Computed values

## α-dibismuth triselenide, Ar at an interstitial site
r2SCAN+rVV10 results
nearest-neighbor Ar-Se distance (charge state 0): 3.00 Å